Relaxed structures from a DFT study of interstitial O near the interface of amorphous SiO2 on monolayer MoS2

They can include metastable forms and reference structures, such as a clean host or a free molecule. Learned potentials proposed many of the starting structures, and made any amorphous part.

A periodic cell (H8Mo16O87S32Si41), relaxed in r2SCAN+rVV10:
184
Lattice="12.6898 0 0 0 10.9897 0 0 0 22.2049" pbc="T T T"
S 0.812 0.109 1.503
S 3.98 0.111 1.499
S 7.151 0.11 1.495
S 10.331 0.102 1.491
S 2.398 2.865 1.497
S 5.574 2.859 1.497
S 8.747 2.853 1.496
S 11.919 2.858 1.493
S 0.817 5.61 1.504
S 3.985 5.604 1.506
S 7.157 5.596 1.506
S 10.338 5.6 1.505
S 2.409 8.35 1.537
S 11.91 8.344 1.509
S 5.571 8.351 1.502
S 8.747 8.356 1.5
Mo 3.986 1.946 3.049
Mo 8.737 10.179 3.048
Mo 0.816 1.942 3.053
Mo 7.16 1.94 3.054
Mo 10.332 1.936 3.05
Mo 2.401 4.69 3.063
Mo 5.571 4.684 3.06
Mo 8.751 4.681 3.057
Mo 11.92 4.691 3.054
Mo 0.808 7.434 3.07
Mo 3.995 7.429 3.068
Mo 7.164 7.435 3.051
Mo 10.326 7.433 3.06
Mo 2.399 10.195 3.068
Mo 5.568 10.187 3.058
Mo 11.915 10.18 3.057
S 0.807 0.116 4.62
S 3.986 0.128 4.61
S 7.156 0.11 4.613
S 10.314 0.095 4.59
S 8.751 2.849 4.614
S 2.401 2.854 4.614
S 5.573 2.853 4.613
S 11.921 2.864 4.591
S 0.809 5.601 4.624
S 3.99 5.598 4.623
S 7.163 5.602 4.611
S 10.329 5.6 4.614
S 5.585 8.35 4.609
S 8.737 8.35 4.611
S 2.402 8.355 4.623
S 11.908 8.351 4.623
O 11.18 1.381 7.025
H 4.405 8.773 6.967
O 4.388 9.661 7.331
H 10.669 0.646 7.381
H 11.899 6.771 7.371
O 11.023 3.994 7.633
H 10.142 8.301 7.745
O 9.552 9.073 7.733
O 0.64 2.695 7.934
O 11.092 6.665 7.886
O 7.005 9.641 7.918
Si 11.695 2.565 7.992
Si 5.513 10.04 8.431
O 5.346 0.637 8.709
Si 10.889 5.242 8.666
Si 8.267 8.999 8.709
O 3.041 1.913 8.936
Si 1.494 2.189 9.236
O 8.001 7.49 9.224
O 5.318 3.191 9.327
O 9.399 5.272 9.277
Si 4.554 1.782 9.524
O 11.28 2.197 9.537
O 6.717 5.269 9.499
O 0.755 0.796 9.695
O 12.022 5.03 9.794
O 5.332 9.2 9.795
Si 8.087 6.027 9.857
O 8.485 9.878 10.049
Si 5.493 4.516 10.218
O 4.155 5.397 10.201
O 11.007 10.649 10.23
Si 11.961 0.962 10.344
O 1.303 3.328 10.395
O 1.659 5.948 10.446
Si 0.613 4.751 10.731
O 3.418 7.814 10.873
Si 9.549 10.64 10.953
O 9.066 1.203 11.106
O 4.586 1.587 11.119
Si 3.111 6.264 11.066
Si 4.406 9.058 11.105
O 3.507 10.343 11.371
O 8.159 5.937 11.483
O 5.743 4.297 11.829
O 12.173 1.291 11.919
O 10.632 5.964 12.036
O 2.114 1.146 12.247
O 9.31 3.592 12.218
Si 3.731 0.765 12.257
O 0.22 4.869 12.319
Si 8.712 2.102 12.398
Si 9.257 5.212 12.413
O 5.423 8.808 12.36
O 0.69 9.969 12.441
O 9.626 9.988 12.443
O 7.09 2.203 12.515
Si 0.702 0.583 12.724
O 3.137 5.914 12.664
O 12.647 7.503 12.762
Si 11.977 6.052 12.932
Si 6.158 3.377 13.049
O 3.527 2.294 13.27
O 4.728 0.123 13.431
Si 0.75 8.719 13.45
O 7.271 10.376 13.537
Si 5.74 9.861 13.556
O 9.174 1.241 13.703
O 2.275 8.206 13.721
Si 8.852 10.622 13.735
O 4.824 2.771 13.921
O 9.005 5.461 13.983
Si 2.821 6.708 14.038
O 0.463 0.829 14.302
O 6.826 4.101 14.328
O 11.524 5.936 14.487
O 1.655 5.974 14.926
O 4.189 6.787 14.914
O 0.118 9.249 14.865
O 5.56 9.083 14.957
Si 10.031 5.964 15.124
O 9.392 9.969 15.094
Si 4.176 2.884 15.494
O 2.98 3.908 15.466
Si 0.344 10.733 15.493
O 9.403 7.381 15.576
Si 4.849 7.939 15.834
Si 6.907 3.797 15.928
O 3.765 1.433 16.004
Si 1.843 4.864 16.091
O 7.783 2.463 16.239
Si 9.292 8.845 16.243
O 1.73 10.742 16.324
O 11.854 0.225 16.446
O 5.376 3.499 16.372
O 10.1 4.949 16.381
O 0.581 3.912 16.497
O 3.692 8.646 16.723
O 7.544 5.001 16.801
O 5.963 7.348 16.873
Si 2.71 0.794 17.056
O 7.9 9.093 17.067
O 10.569 8.93 17.213
O 9.643 1.062 17.48
O 2.353 5.557 17.47
Si 8.997 4.885 17.565
Si 8.426 2.081 17.7
Si 11.202 0.814 17.791
O 1.876 1.978 17.766
Si 0.624 3.016 17.875
Si 6.719 8.348 17.923
O 3.569 10.951 18.133
O 11.954 2.203 18.164
Si 3.879 9.36 18.167
O 9.005 3.465 18.336
H 6.837 0.698 18.532
O 5.488 9.262 18.525
O 9.325 6.081 18.567
O 7.307 1.514 18.715
O 0.025 8.501 18.682
Si 11.201 9.088 18.69
O 11.306 10.694 18.976
O 0.957 4.034 19.089
Si 2.035 5.262 19.054
O 2.787 8.681 19.142
O 7.476 7.734 19.21
Si 1.312 8.171 19.633
H 3.857 4.096 19.671
Si 8.959 7.218 19.66
O 10.153 8.328 19.68
O 1.409 6.561 19.754
O 3.389 4.909 19.866
O 0.939 8.89 21.025
O 8.886 6.624 21.151
H 8.088 6.175 21.447
H 1.578 8.838 21.748

A periodic cell (H8Mo16O87S32Si41), relaxed in r2SCAN+rVV10:
184
Lattice="12.6898 0 0 0 10.9897 0 0 0 22.2049" pbc="T T T"
S 0.826 0.113 1.503
S 3.994 0.114 1.499
S 7.164 0.114 1.495
S 10.345 0.106 1.491
S 2.412 2.869 1.498
S 5.588 2.863 1.498
S 8.761 2.857 1.496
S 11.933 2.862 1.493
S 0.831 5.614 1.504
S 3.999 5.607 1.507
S 7.17 5.599 1.506
S 10.352 5.604 1.504
S 11.924 8.348 1.51
S 2.422 8.354 1.538
S 5.585 8.355 1.502
S 8.761 8.36 1.499
Mo 4 1.949 3.05
Mo 10.346 1.94 3.05
Mo 8.751 10.182 3.047
Mo 0.83 1.946 3.053
Mo 7.174 1.944 3.054
Mo 2.414 4.694 3.064
Mo 5.584 4.688 3.061
Mo 8.765 4.685 3.056
Mo 11.934 4.695 3.054
Mo 0.822 7.437 3.07
Mo 4.009 7.433 3.068
Mo 7.178 7.439 3.051
Mo 10.34 7.436 3.06
Mo 2.413 10.198 3.068
Mo 5.582 10.191 3.058
Mo 11.929 10.183 3.057
S 0.82 0.12 4.62
S 4 0.132 4.611
S 7.17 0.114 4.613
S 10.328 0.099 4.588
S 2.415 2.858 4.614
S 5.587 2.856 4.614
S 8.765 2.853 4.613
S 11.935 2.867 4.591
S 0.823 5.605 4.624
S 4.003 5.602 4.623
S 7.178 5.605 4.611
S 10.343 5.603 4.614
S 2.416 8.359 4.623
S 5.599 8.354 4.609
S 8.751 8.354 4.611
S 11.922 8.355 4.623
O 11.172 1.38 7.026
H 4.405 8.765 6.968
O 4.383 9.653 7.336
H 10.662 0.646 7.382
H 11.896 6.774 7.376
O 11.017 3.993 7.632
H 10.138 8.302 7.747
O 9.547 9.073 7.736
O 0.633 2.694 7.933
O 11.085 6.665 7.885
O 7 9.64 7.92
Si 11.688 2.564 7.992
Si 5.508 10.039 8.433
O 5.338 0.636 8.705
Si 10.883 5.242 8.665
Si 8.261 8.997 8.711
O 3.034 1.912 8.934
Si 1.488 2.188 9.234
O 7.995 7.488 9.222
O 5.311 3.189 9.326
O 9.394 5.271 9.277
Si 4.547 1.78 9.521
O 11.274 2.197 9.537
O 6.712 5.266 9.498
O 0.748 0.795 9.695
O 12.017 5.031 9.792
O 5.33 9.206 9.802
Si 8.082 6.024 9.856
O 8.48 9.874 10.052
Si 5.487 4.514 10.217
O 4.15 5.396 10.198
O 11 10.648 10.231
Si 11.955 0.962 10.343
O 1.298 3.327 10.393
O 1.654 5.947 10.444
Si 0.608 4.751 10.729
O 3.416 7.813 10.87
Si 9.543 10.638 10.955
O 9.06 1.201 11.107
O 4.577 1.583 11.117
Si 3.107 6.264 11.063
Si 4.401 9.057 11.108
O 3.498 10.34 11.378
O 8.154 5.935 11.483
O 5.736 4.295 11.828
O 12.166 1.291 11.919
O 10.627 5.962 12.034
O 9.304 3.591 12.22
Si 3.724 0.764 12.259
O 2.106 1.145 12.251
O 0.216 4.868 12.317
Si 8.706 2.1 12.398
Si 9.252 5.211 12.413
O 5.415 8.806 12.365
O 0.683 9.969 12.441
O 9.62 9.988 12.446
O 7.084 2.203 12.515
Si 0.694 0.583 12.725
O 3.133 5.913 12.661
O 12.642 7.502 12.759
Si 11.972 6.051 12.93
Si 6.153 3.377 13.049
O 3.523 2.294 13.27
O 4.724 0.125 13.432
Si 0.745 8.717 13.448
O 7.265 10.372 13.542
Si 5.733 9.86 13.56
O 9.167 1.24 13.704
O 2.27 8.204 13.718
Si 8.846 10.621 13.738
O 4.82 2.772 13.922
O 9.001 5.462 13.984
Si 2.816 6.707 14.036
O 0.45 0.828 14.301
O 6.823 4.103 14.326
O 11.52 5.936 14.486
O 1.651 5.971 14.923
O 4.184 6.786 14.912
O 0.114 9.246 14.864
O 5.548 9.086 14.963
Si 10.028 5.964 15.123
O 9.389 9.97 15.096
Si 4.174 2.885 15.494
O 2.973 3.904 15.465
Si 0.344 10.729 15.492
O 9.401 7.382 15.576
Si 4.842 7.936 15.835
Si 6.904 3.801 15.926
O 3.77 1.434 16.008
Si 1.838 4.862 16.089
O 7.778 2.465 16.236
Si 9.288 8.845 16.245
O 1.737 10.738 16.309
O 5.372 3.507 16.371
O 10.098 4.949 16.38
O 11.862 0.218 16.456
O 0.576 3.911 16.497
O 3.684 8.636 16.729
O 7.543 5.003 16.799
O 5.958 7.345 16.872
Si 2.709 0.79 17.051
O 7.894 9.091 17.067
O 10.563 8.93 17.217
O 9.643 1.064 17.469
O 2.348 5.556 17.466
Si 8.996 4.884 17.564
Si 8.424 2.08 17.694
Si 11.199 0.813 17.793
O 1.869 1.971 17.76
Si 0.621 3.013 17.873
Si 6.714 8.345 17.923
O 3.564 10.946 18.131
O 11.95 2.203 18.167
Si 3.873 9.355 18.169
O 9.001 3.463 18.334
H 6.836 0.693 18.523
O 5.483 9.258 18.526
O 9.323 6.08 18.567
O 7.308 1.508 18.71
O 0.019 8.507 18.688
Si 11.194 9.09 18.695
O 11.293 10.696 18.982
O 0.96 4.029 19.087
Si 2.032 5.262 19.051
O 2.781 8.68 19.148
O 7.471 7.73 19.209
Si 1.306 8.17 19.636
H 3.863 4.108 19.664
O 1.399 6.559 19.749
Si 8.955 7.215 19.662
O 10.147 8.326 19.683
O 3.388 4.917 19.863
O 0.935 8.882 21.032
O 8.88 6.621 21.151
H 8.083 6.171 21.448
H 1.576 8.828 21.753

A periodic cell (H8Mo16O87S32Si41), relaxed in r2SCAN+rVV10:
184
Lattice="12.6898 0 0 0 10.9897 0 0 0 22.2049" pbc="T T T"
S 0.862 0.134 1.444
S 4.03 0.136 1.443
S 7.2 0.136 1.437
S 10.381 0.128 1.433
S 2.45 2.89 1.439
S 5.623 2.884 1.442
S 8.796 2.88 1.438
S 11.97 2.885 1.432
S 0.869 5.638 1.442
S 4.036 5.628 1.45
S 10.389 5.626 1.448
S 5.621 8.376 1.446
S 8.796 8.379 1.439
S 7.203 5.618 1.455
S 2.459 8.377 1.479
S 11.957 8.37 1.453
Mo 0.866 1.968 2.993
Mo 4.036 1.97 2.995
Mo 7.21 1.966 2.997
Mo 10.383 1.964 2.991
Mo 2.45 4.716 3.005
Mo 5.619 4.709 3.007
Mo 8.802 4.707 3.001
Mo 11.972 4.72 2.993
Mo 0.858 7.46 3.01
Mo 4.043 7.454 3.01
Mo 7.215 7.46 2.994
Mo 10.375 7.459 3.003
Mo 2.449 10.22 3.011
Mo 5.618 10.213 3
Mo 8.786 10.204 2.989
Mo 11.965 10.206 3
S 10.363 0.122 4.53
S 11.973 2.896 4.528
S 5.634 8.374 4.549
S 0.856 0.143 4.561
S 7.207 0.135 4.555
S 4.036 0.15 4.556
S 2.449 2.88 4.556
S 5.623 2.877 4.559
S 8.802 2.874 4.556
S 0.86 5.628 4.564
S 4.036 5.624 4.567
S 7.214 5.627 4.556
S 10.383 5.626 4.557
S 2.45 8.381 4.565
S 8.788 8.376 4.553
S 11.958 8.377 4.566
H 4.637 8.771 6.784
O 11.276 1.447 6.942
H 10.606 0.812 7.213
O 4.419 9.552 7.303
H 11.828 6.801 7.405
O 10.949 4.053 7.635
H 10.109 8.292 7.741
O 9.528 9.072 7.719
Si 11.69 2.647 7.938
O 0.628 2.851 7.904
O 11.013 6.708 7.91
O 7.022 9.741 7.92
Si 5.501 10.051 8.393
O 5.201 0.629 8.647
Si 10.787 5.285 8.686
Si 8.257 9.038 8.71
O 3.05 2.139 8.914
Si 1.484 2.329 9.195
O 7.901 7.534 9.196
O 9.283 5.31 9.265
Si 4.515 1.782 9.53
O 11.272 2.203 9.457
O 5.487 3.062 9.517
O 0.808 0.876 9.59
O 6.57 5.345 9.59
O 11.924 5.083 9.819
O 5.367 9.269 9.797
Si 7.978 6.081 9.865
O 8.529 9.89 10.057
Si 12.004 0.991 10.247
O 11.039 10.681 10.237
O 3.999 5.028 10.329
O 1.212 3.389 10.414
Si 5.494 4.429 10.374
O 1.606 5.985 10.481
O 3.657 7.554 10.732
Si 0.519 4.817 10.758
Si 4.448 8.894 11.048
Si 9.574 10.684 10.964
O 9.074 1.24 11.117
O 4.389 1.419 11.103
Si 3.092 6.111 11.098
O 3.339 10.044 11.322
O 8.099 6.032 11.482
O 12.285 1.381 11.784
O 5.796 4.289 11.971
Si 3.64 0.428 12.13
O 10.547 5.995 12.075
O 9.164 3.636 12.231
O 0.15 4.97 12.346
O 5.435 8.747 12.331
Si 8.611 2.118 12.402
Si 9.147 5.259 12.429
O 2.243 1.135 12.536
O 6.989 2.115 12.489
O 9.637 10.034 12.457
O 3.086 5.901 12.715
O 0.632 10.094 12.68
Si 0.695 0.725 12.761
O 12.513 7.606 12.905
Si 11.876 6.118 12.989
Si 6.045 3.237 13.17
O 4.639 0.013 13.35
Si 5.735 9.806 13.528
O 7.245 10.361 13.505
Si 0.708 8.766 13.593
O 9.099 1.266 13.715
O 2.222 8.182 13.741
Si 8.826 10.64 13.743
O 4.68 2.663 13.848
O 8.868 5.543 13.985
O 0.076 1.366 14.143
Si 2.773 6.687 14.095
O 6.863 3.879 14.425
O 11.411 5.926 14.531
O 5.561 9.048 14.931
O 1.147 0.833 14.998
O 1.624 5.932 14.984
O 4.137 6.804 14.973
Si 9.907 5.949 15.149
O 0.204 9.242 15.075
O 9.349 9.959 15.099
O 2.857 3.751 15.349
Si 4.094 2.744 15.37
O 9.338 7.372 15.659
Si 4.858 7.943 15.868
Si 0.487 10.599 15.902
O 3.644 1.305 15.957
Si 6.792 3.619 16.026
Si 1.837 4.749 16.087
O 9.936 4.862 16.343
Si 9.264 8.859 16.278
O 7.639 2.285 16.438
O 5.229 3.362 16.363
O 11.854 0.177 16.566
O 0.558 3.855 16.574
O 3.765 8.717 16.776
O 7.406 4.84 16.909
O 5.988 7.353 16.889
O 1.736 10.537 16.918
O 7.887 9.128 17.117
Si 2.776 0.776 17.221
O 10.546 8.939 17.242
O 2.452 5.405 17.446
O 9.662 1.034 17.585
Si 8.902 4.791 17.587
Si 11.211 0.78 17.918
O 1.96 2.002 17.882
Si 8.398 1.989 17.853
Si 0.658 2.987 17.966
Si 6.742 8.328 17.968
O 3.803 0.047 18.237
Si 3.953 9.413 18.235
O 12.014 2.139 18.295
O 8.988 3.403 18.407
O 9.298 6.006 18.545
O 0.041 8.478 18.641
O 5.533 9.211 18.632
H 6.768 0.698 18.745
Si 11.204 9.039 18.715
O 7.39 1.396 18.966
Si 2.106 5.228 19.041
O 11.298 10.631 19.08
O 0.982 4.045 19.15
O 7.512 7.685 19.229
O 2.8 8.779 19.17
H 3.962 4.12 19.629
Si 1.339 8.181 19.592
O 1.507 6.577 19.663
Si 8.983 7.131 19.66
O 10.197 8.217 19.693
O 3.446 4.889 19.881
O 0.908 8.837 21
O 8.908 6.524 21.146
H 8.107 6.069 21.427
H 1.562 8.835 21.71

A periodic cell (H8Mo16O87S32Si41), relaxed in HSE06+D3(BJ):
184
Lattice="12.6898 0 0 0 10.9897 0 0 0 22.2049" pbc="T T T"
S 0.704 0.046 1.525
S 3.878 0.049 1.522
S 7.051 0.047 1.526
S 10.224 0.04 1.523
S 2.293 2.801 1.522
S 5.471 2.796 1.525
S 8.642 2.79 1.525
S 11.812 2.795 1.52
S 0.711 5.545 1.529
S 3.88 5.537 1.53
S 7.054 5.534 1.534
S 10.233 5.539 1.533
S 5.47 8.286 1.53
S 8.645 8.299 1.536
S 11.804 8.283 1.534
S 2.302 8.286 1.556
Mo 0.711 1.878 3.058
Mo 3.881 1.882 3.055
Mo 7.055 1.878 3.064
Mo 10.227 1.874 3.06
Mo 2.296 4.626 3.068
Mo 5.466 4.622 3.067
Mo 8.646 4.618 3.064
Mo 11.815 4.627 3.062
Mo 0.703 7.371 3.071
Mo 3.886 7.363 3.069
Mo 7.064 7.371 3.062
Mo 10.223 7.371 3.07
Mo 2.294 10.13 3.067
Mo 5.463 10.126 3.062
Mo 8.635 10.119 3.066
Mo 11.81 10.119 3.065
S 7.048 0.049 4.603
S 10.215 0.039 4.587
S 0.706 0.052 4.603
S 3.876 0.062 4.593
S 2.296 2.79 4.598
S 5.466 2.79 4.601
S 8.646 2.787 4.603
S 11.818 2.798 4.578
S 0.704 5.539 4.608
S 3.882 5.535 4.608
S 7.06 5.537 4.6
S 10.224 5.534 4.599
S 2.296 8.292 4.603
S 5.476 8.282 4.583
S 8.637 8.288 4.607
S 11.808 8.29 4.606
H 4.959 8.973 6.707
O 11.144 1.303 7.086
H 11.918 6.63 7.098
O 4.745 9.716 7.278
H 10.876 0.459 7.457
O 11.103 3.896 7.606
O 11.157 6.582 7.68
H 10.349 8.337 7.713
O 0.729 2.575 7.797
O 9.835 9.153 7.803
Si 11.785 2.478 7.974
O 7.315 9.819 8.015
Si 5.778 10.097 8.449
Si 10.971 5.21 8.547
O 5.492 0.648 8.831
O 3.222 2.004 8.769
Si 8.54 9.071 8.767
Si 1.661 2.204 9.083
O 8.18 7.54 9.134
O 9.493 5.278 9.181
O 5.553 3.164 9.434
Si 4.661 1.833 9.518
O 6.803 5.357 9.494
O 11.52 2.19 9.566
O 12.147 5.096 9.646
O 1.015 0.823 9.696
Si 8.214 6.077 9.781
O 5.563 9.181 9.76
O 1.464 3.388 10.184
O 8.803 9.844 10.159
Si 5.673 4.524 10.29
O 4.244 5.245 10.254
Si 12.249 1.012 10.41
O 1.796 5.986 10.357
O 11.259 10.725 10.414
Si 0.745 4.782 10.554
O 3.657 7.711 10.756
Si 3.235 6.207 11.042
Si 4.594 8.963 11.011
O 4.434 1.638 11.11
Si 9.776 10.708 11.079
O 9.219 1.25 11.188
O 3.595 10.212 11.206
O 8.319 6.037 11.393
O 12.559 1.412 11.945
O 5.975 4.367 11.882
O 10.743 5.941 12.033
Si 3.827 0.538 12.115
O 0.356 4.826 12.133
O 9.303 3.667 12.3
O 5.535 8.78 12.322
Si 8.729 2.16 12.439
Si 9.317 5.293 12.407
O 7.111 2.192 12.482
O 0.836 9.991 12.495
O 3.201 5.945 12.65
O 9.815 10.094 12.586
O 2.431 1.088 12.691
Si 12.137 5.968 12.824
O 0.071 7.452 12.762
Si 0.91 0.588 12.865
Si 6.157 3.336 13.105
O 4.852 0.103 13.29
Si 0.826 8.693 13.46
Si 5.856 9.841 13.504
O 7.371 10.36 13.462
O 4.758 2.781 13.713
O 2.361 8.216 13.721
O 9.166 1.325 13.773
Si 8.91 10.703 13.799
O 8.96 5.707 13.912
Si 2.921 6.726 14.041
O 0.453 0.8 14.388
O 6.912 3.978 14.402
O 11.847 5.493 14.384
O 11.244 6.716 14.9
O 4.304 6.83 14.887
O 5.622 9.127 14.921
O 0.155 9.202 14.852
O 1.779 6.01 14.952
Si 4.118 2.8 15.206
O 2.862 3.775 15.201
Si 9.696 6.233 15.228
O 9.311 10.077 15.21
Si 0.329 10.658 15.537
O 3.638 1.343 15.697
O 8.879 7.526 15.725
Si 4.922 7.991 15.823
Si 6.775 3.663 15.99
Si 1.898 4.78 15.999
O 5.212 3.367 16.26
O 9.794 5.077 16.343
O 7.64 2.344 16.392
Si 9.077 8.994 16.37
O 1.691 10.675 16.391
O 11.809 0.097 16.471
O 0.581 3.93 16.461
O 3.739 8.68 16.684
Si 2.727 0.799 16.913
O 7.303 4.864 16.946
O 6.018 7.463 16.906
O 7.757 9.38 17.248
O 10.399 8.882 17.271
O 2.547 5.338 17.381
O 9.67 1.092 17.494
O 1.945 2.009 17.629
Si 8.804 4.881 17.605
Si 11.21 0.774 17.799
Si 8.422 2.051 17.791
Si 0.67 2.999 17.809
O 3.655 0.04 17.988
Si 6.647 8.464 18.031
O 12.04 2.128 18.123
Si 3.825 9.426 18.121
O 9.007 3.464 18.343
O 9.129 6.058 18.63
H 6.895 0.694 18.725
O 12.609 8.451 18.659
Si 11.108 9.052 18.713
O 5.367 9.258 18.653
O 7.431 1.463 18.921
O 1.018 3.994 19.036
Si 2.128 5.191 18.955
O 2.639 8.837 19.032
O 11.251 10.655 18.994
O 7.426 7.827 19.285
O 1.488 6.546 19.513
Si 1.255 8.139 19.534
H 3.955 4.114 19.657
Si 8.871 7.218 19.721
O 10.104 8.28 19.736
O 3.428 4.884 19.864
O 0.894 8.689 21.002
O 8.785 6.626 21.209
H 8.006 6.133 21.475
H 1.545 8.594 21.704

A periodic cell (H8Mo16O87S32Si41, charge -1, net moment 1 μB), relaxed in HSE06+D3(BJ):
184
Lattice="12.6898 0 0 0 10.9897 0 0 0 22.2049" pbc="T T T"
S 0.814 0.007 1.615
S 3.983 0.01 1.622
S 7.151 0.008 1.619
S 10.327 0.001 1.606
S 2.402 2.762 1.617
S 5.572 2.757 1.622
S 8.742 2.751 1.611
S 11.918 2.757 1.603
S 0.818 5.509 1.615
S 3.985 5.501 1.627
S 7.151 5.495 1.625
S 10.33 5.505 1.609
S 11.91 8.246 1.617
S 2.41 8.251 1.649
S 5.57 8.251 1.624
S 8.744 8.259 1.617
Mo 0.815 1.841 3.146
Mo 10.331 1.836 3.143
Mo 8.749 4.581 3.148
Mo 11.916 4.593 3.141
Mo 7.165 7.333 3.149
Mo 11.914 10.082 3.148
Mo 3.985 1.843 3.155
Mo 7.159 1.84 3.156
Mo 2.397 4.588 3.161
Mo 5.569 4.583 3.164
Mo 0.807 7.334 3.158
Mo 3.991 7.328 3.167
Mo 10.325 7.334 3.151
Mo 2.398 10.092 3.164
Mo 5.568 10.086 3.161
Mo 8.739 10.079 3.151
S 0.804 0.016 4.693
S 3.982 0.02 4.696
S 7.158 0.01 4.694
S 10.322 0.002 4.671
S 2.396 2.753 4.692
S 5.573 2.751 4.699
S 8.753 2.751 4.689
S 11.919 2.765 4.657
S 0.803 5.501 4.694
S 3.984 5.497 4.703
S 7.167 5.5 4.69
S 10.327 5.499 4.68
S 5.584 8.244 4.685
S 8.741 8.248 4.689
S 2.396 8.253 4.698
S 11.909 8.254 4.688
H 4.925 8.695 7.046
O 11.085 1.413 7.147
H 12.156 6.876 7.394
H 10.846 0.576 7.547
O 4.703 9.517 7.486
O 11.175 4.014 7.607
O 11.263 6.697 7.694
H 10.326 8.278 7.698
O 9.779 9.078 7.742
O 0.724 2.624 7.815
Si 11.786 2.579 8.013
O 7.301 9.823 7.999
Si 5.793 10.137 8.506
Si 11.053 5.322 8.562
O 5.422 0.707 8.658
Si 8.518 9.045 8.75
O 3.201 2.093 8.763
Si 1.65 2.311 9.124
O 9.55 5.369 9.114
O 8.11 7.541 9.172
Si 4.637 1.839 9.491
O 5.607 3.117 9.485
O 11.502 2.315 9.603
O 6.919 5.29 9.586
O 12.188 5.231 9.685
O 0.989 0.941 9.756
Si 8.294 6.087 9.835
O 5.733 9.491 9.979
O 4.307 5.231 10.115
O 8.841 9.82 10.117
O 1.473 3.519 10.18
O 1.888 6.104 10.182
Si 5.716 4.499 10.304
O 3.883 7.739 10.407
O 11.213 10.851 10.421
Si 12.214 1.131 10.458
Si 0.814 4.954 10.583
Si 3.344 6.296 10.834
Si 4.62 9.001 11.024
O 4.373 1.545 11.059
Si 9.729 10.725 11.075
O 9.04 1.207 11.184
O 3.497 10.135 11.253
O 8.553 6.067 11.422
O 5.934 4.379 11.907
O 12.505 1.498 11.998
Si 3.746 0.494 12.112
O 0.596 5.037 12.15
O 9.126 3.582 12.271
O 10.925 5.534 12.31
O 3.381 6.151 12.441
O 5.416 8.718 12.407
O 6.93 2.134 12.528
Si 8.55 2.096 12.451
Si 9.394 5.17 12.479
O 0.674 10.027 12.495
O 9.757 10.086 12.568
O 2.363 1.062 12.697
O 12.667 7.461 12.818
Si 0.825 0.605 12.898
Si 6.038 3.341 13.137
Si 12.268 5.882 13.199
O 4.805 0.111 13.278
Si 0.763 8.705 13.446
O 7.304 10.251 13.502
O 2.354 8.331 13.57
Si 5.76 9.819 13.553
O 4.595 2.903 13.735
O 9.022 1.273 13.779
Si 2.89 6.811 13.839
Si 8.842 10.642 13.8
O 8.956 5.564 13.971
O 0.383 0.809 14.423
O 6.837 3.945 14.416
O 12.457 4.674 14.425
O 1.632 6.065 14.465
O 11.374 6.456 14.684
O 4.184 6.842 14.835
O 0.181 9.209 14.893
O 5.465 9.167 14.986
O 2.606 3.946 15.13
Si 3.896 3.038 15.207
Si 9.856 6.133 15.174
O 9.309 10.026 15.195
Si 1.2 4.758 15.511
O 9.038 7.449 15.642
Si 0.331 10.665 15.578
O 3.532 1.578 15.791
Si 4.791 7.956 15.818
Si 6.635 3.742 16.009
O 5.022 3.684 16.23
O 0.475 3.457 16.342
Si 9.108 8.899 16.325
O 9.897 5.055 16.383
O 1.728 10.72 16.37
O 7.352 2.354 16.49
O 11.835 0.066 16.568
O 3.62 8.583 16.738
O 5.925 7.396 16.849
O 7.33 4.917 16.886
O 1.392 5.722 16.851
Si 2.713 0.853 16.974
O 7.749 9.225 17.17
O 9.623 1.178 17.325
O 10.393 8.838 17.281
Si 8.821 4.872 17.57
Si 11.114 0.792 17.809
Si 8.332 2.035 17.758
Si 0.613 2.888 17.825
H 3.885 4.752 17.845
O 3.747 0.032 17.903
O 1.895 1.88 17.895
Si 6.601 8.376 17.966
Si 3.797 9.42 18.112
O 11.975 2.07 18.285
O 8.917 3.446 18.315
Si 1.789 5.405 18.381
O 3.39 5.183 18.546
O 9.136 6.016 18.64
O 5.347 9.198 18.609
H 6.712 0.808 18.703
O 12.547 8.624 18.788
Si 11.002 9.09 18.751
O 7.497 1.306 18.933
O 0.932 4.096 18.86
O 10.978 10.694 19.018
O 2.594 8.965 19.087
O 7.356 7.729 19.235
O 1.42 6.622 19.367
Si 1.225 8.204 19.552
Si 8.812 7.177 19.706
O 10.012 8.271 19.754
O 0.953 8.593 21.097
O 8.706 6.607 21.21
H 7.962 6.045 21.43
H 1.678 8.487 21.718
